DFT results

PBEsol on HSE06 geometries predicts that the point defect Ni_Hf in monoclinic HfO2 (charge +2, spin 1, about C1 symmetry, nucleus: O with 3 Hf at 2.14 to 2.20 Å, 2.58 Å from the atom with the most spin) (remark: a lower, rearranged state exists) has an isotropic hyperfine parameter a for ¹⁷O of -12.6 MHz, a ¹⁷O anisotropic HFCC A_aniso (A∥ = A_iso + 2A_aniso) of -41.8 MHz, a ¹⁷O quadrupole coupling constant of -7.48 MHz and an atomic spin population (Voronoi partitioning) of 0.538 electrons.
DD-PBE0 on HSE06 geometries gives the (F_O–H_i) defect complex in α-Al2O3 (charge +1, spin 1/2, about C1 symmetry, nucleus: O with 4 Al at 1.86 to 1.98 Å and 1 H at 2.05 Å, 2.05 Å from the atom with the most spin) (remark: this charge is never the stable one) an isotropic hyperfine parameter a for ¹⁷O of -29.6 MHz, a ¹⁷O anisotropic HFCC A_aniso (A∥ = A_iso + 2A_aniso) of -7.65 MHz, a ¹⁷O quadrupole coupling constant of 2.24 MHz and an atomic spin population (Voronoi partitioning) of 0.040 electrons.
PBEsol on HSE06 geometries gives the point defect Fe_Sn in rutile SnO2 (P4_2/mnm, no. 136) (charge 0, spin 2, about D2h symmetry, nucleus: O with 3 Sn at 2.05 to 2.07 Å, 3.79 Å from the atom with the most spin, mean of 4 alike) an isotropic hyperfine parameter a for ¹⁷O of -1.22 MHz, a ¹⁷O anisotropic HFCC A_aniso (A∥ = A_iso + 2A_aniso) of -0.44 MHz, a ¹⁷O quadrupole coupling constant of 6.47 MHz and an atomic spin population (Voronoi partitioning) of 0.012 electrons.
DFT-HSE06 gives the point defect Vac_Ti in anatase TiO2 (charge -3, spin 1/2, about C2v symmetry, nucleus: O with 3 Ti at 1.94 to 1.99 Å, 2.66 Å from the atom with the most spin, mean of 4 alike) (remark: this charge is never the stable one) an isotropic hyperfine parameter a for ¹⁷O of -10.7 MHz, a ¹⁷O anisotropic HFCC A_aniso (A∥ = A_iso + 2A_aniso) of -7.25 MHz, a ¹⁷O quadrupole coupling constant of -1.25 MHz, a η_Q of 0.33, an atomic spin population (Voronoi partitioning) of 0.041 electrons and an atomic s spin population ρ_s (PAW sphere) of 0.002 electrons.
r2SCAN on HSE06 geometries predicts that the (B_Si–Ge_Si) defect complex in quartz (SiO2) (P3_221, no. 154) (charge +1, spin 1, about C1 symmetry, nucleus: O with 1 B at 1.41 Å and 1 Si at 1.66 Å, 2.2 Å from the atom with the most spin) (remark: HSE06, which gave the structure, may spread the hole too far; in a test radical the isotropic part was over 25% off the all-electron value) has an isotropic hyperfine parameter a for ¹⁷O of -30.9 MHz and a ¹⁷O anisotropic HFCC A_aniso (A∥ = A_iso + 2A_aniso) of -23.8 MHz.
DD-PBE0 on HSE06 geometries predicts that the point defect Si_Hf in ZrHfO4 (Pc, no. 7) (polar orthorhombic phase, Hf and Zr in alternate (001) planes, charge -1, spin 1/2, about C1 symmetry, nucleus: O with 2 Zr at 2.06 to 2.14 Å and 1 Hf at 2.09 Å, 2.8 Å from the atom with the most spin) has an isotropic hyperfine parameter a for ¹⁷O of -24.6 MHz, a ¹⁷O anisotropic HFCC A_aniso (A∥ = A_iso + 2A_aniso) of -3.51 MHz, a ¹⁷O quadrupole coupling constant of 1.41 MHz and an atomic spin population (Voronoi partitioning) of 0.041 electrons.
DFT-HSE06 gives the point defect Si_Zr in monoclinic ZrO2 (P2_1/c, no. 14) (charge -1, spin 1/2, about C1 symmetry, nucleus: O with 3 Zr at 2.08 to 2.14 Å, 2.83 Å from the atom with the most spin) an isotropic hyperfine parameter a for ¹⁷O of -39.3 MHz, a ¹⁷O anisotropic HFCC A_aniso (A∥ = A_iso + 2A_aniso) of -3.86 MHz, a ¹⁷O quadrupole coupling constant of 0.87 MHz, a η_Q of 0.52, an atomic spin population (Voronoi partitioning) of 0.047 electrons and an atomic s spin population ρ_s (PAW sphere) of 0.004 electrons.
r2SCAN on HSE06 geometries gives a vacancy of O next to a vacancy of O in HfSiO4 (I41/amd) (charge -3, spin 1/2, about C1 symmetry, nucleus: O with 1 Si at 1.63 Å and 2 Hf at 2.11 to 2.19 Å, 2.19 Å from the atom with the most spin) (remark: in a test radical the isotropic part was over 25% off the all-electron value) an isotropic hyperfine parameter a for ¹⁷O of -9.49 MHz and a ¹⁷O anisotropic HFCC A_aniso (A∥ = A_iso + 2A_aniso) of -1.97 MHz.
PBEsol on HSE06 geometries gives the point defect Mn_Ga in monoclinic Ga2O3 (charge 0, spin 2, on the Ga site with 6 O at a mean 2.00 Å, about C1 symmetry, nucleus: O with 2 Ga at 1.81 to 1.90 Å and 1 Mn at 2.07 Å, 2.07 Å from the atom with the most spin) an isotropic hyperfine parameter a for ¹⁷O of -17.9 MHz, a ¹⁷O anisotropic HFCC A_aniso (A∥ = A_iso + 2A_aniso) of -2.29 MHz and an atomic spin population (Voronoi partitioning) of 0.106 electrons.
DD-PBE0 on HSE06 geometries gives O on C's site next to a vacancy of C in C (Fd-3m) (charge -2, spin 1, about Cs symmetry, nucleus: O with 2 C at 1.40 Å, part of the defect, 2.39 Å from the atom with the most spin) an isotropic hyperfine parameter a for ¹⁷O of -1.46 MHz, a ¹⁷O anisotropic HFCC A_aniso (A∥ = A_iso + 2A_aniso) of -0.83 MHz, a ¹⁷O quadrupole coupling constant of -13.1 MHz and an atomic spin population (Voronoi partitioning) of 0.022 electrons.
PBEsol on HSE06 geometries predicts that the point defect Mg_Ti in tetragonal TiSrO3 (charge -1, spin 1/2, about C1 symmetry, nucleus: O with 2 Ti at 1.88 to 2.03 Å and 2 Sr at 2.63 to 2.66 Å, 2.77 Å from the atom with the most spin) (remark: this charge is never the stable one; some of the distortion may be the host's own) has an isotropic hyperfine parameter a for ¹⁷O of -1.27 MHz, a ¹⁷O anisotropic HFCC A_aniso (A∥ = A_iso + 2A_aniso) of -4.99 MHz, a ¹⁷O quadrupole coupling constant of -0.95 MHz and an atomic spin population (Voronoi partitioning) of 0.030 electrons.
PBEsol on HSE06 geometries gives the point defect Ga_i in ZnGaInO4 (P2/m, no. 10) (Ga and Zn ordered in rows, charge +2, spin 1/2, about Cs symmetry, nucleus: O with 1 Ga at 1.91 Å, 1 Zn at 2.08 Å and 2 In at 2.22 Å, 2.96 Å from the atom with the most spin, mean of 2 alike) (remark: this charge is never the stable one) an isotropic hyperfine parameter a for ¹⁷O of -70.0 MHz, a ¹⁷O anisotropic HFCC A_aniso (A∥ = A_iso + 2A_aniso) of -8.92 MHz, a ¹⁷O quadrupole coupling constant of -2.68 MHz and an atomic spin population (Voronoi partitioning) of 0.066 electrons.
r2SCAN on HSE06 geometries gives the point defect B_Mg in MgO (charge 0, spin 1/2, about C3v symmetry, nucleus: O with 6 Mg at 2.09 to 2.12 Å, 2.99 Å from the atom with the most spin) (remark: in a test radical the isotropic part was over 25% off the all-electron value) an isotropic hyperfine parameter a for ¹⁷O of -8.77 MHz and a ¹⁷O anisotropic HFCC A_aniso (A∥ = A_iso + 2A_aniso) of -0.34 MHz.
DFT-HSE06 gives a vacancy of Zn next to interstitial H in wurtzite ZnO (P63mc) (charge +1, spin 1, about Cs symmetry, nucleus: O with 3 Zn at 2.01 to 2.02 Å, with the most spin, mean of 2 alike) an isotropic hyperfine parameter a for ¹⁷O of -25.9 MHz, a ¹⁷O anisotropic HFCC A_aniso (A∥ = A_iso + 2A_aniso) of -61.7 MHz, a ¹⁷O quadrupole coupling constant of -13.2 MHz, a η_Q of 0.00, an atomic spin population (Voronoi partitioning) of 0.842 electrons and an atomic s spin population ρ_s (PAW sphere) of 0.013 electrons.
DD-PBE0 on HSE06 geometries gives the point defect Cu_Ge in tetragonal GeO2 (charge -1, spin 1, about D2h symmetry, nucleus: O with 3 Ge at 1.87 to 1.91 Å, 4.43 Å from the atom with the most spin, mean of 8 alike) an isotropic hyperfine parameter a for ¹⁷O of -0.82 MHz, a ¹⁷O anisotropic HFCC A_aniso (A∥ = A_iso + 2A_aniso) of -0.65 MHz, a ¹⁷O quadrupole coupling constant of 8.13 MHz and an atomic spin population (Voronoi partitioning) of 0.006 electrons.
r2SCAN on HSE06 geometries gives Ge on In's site next to N on O's site in bixbyite In2O3 (Ia-3) (charge +1, spin 1/2, on the In site with 6 O at a mean 2.18 Å, about C1 symmetry, nucleus: O with 1 Ge at 1.98 Å and 3 In at 2.26 to 2.29 Å, 2.64 Å from the atom with the most spin) (remark: this charge is never the stable one; in a test radical the isotropic part was over 25% off the all-electron value) an isotropic hyperfine parameter a for ¹⁷O of -20.1 MHz and a ¹⁷O anisotropic HFCC A_aniso (A∥ = A_iso + 2A_aniso) of -12.9 MHz.